DFT results

r²SCAN+rVV10 run on bare Ge(100), with buckled dimers (p(2×2)), surface Ge atom (bonded to 3 Ge, and to Cl of the adsorbate; 0.5 Å below the adsorbate-free surface's top heavy atom) beside reacted HCl (split into Cl (on Ge) and H (on Ge)), coverage 0.78 per nm² (remark: other products may be lower) finished: length of the shortest germanium–germanium bond = 2.46 Å, max. Ge-Ge bond distance = 2.51 Å, r(Ge_surf–Cl_ads) = 2.19 Å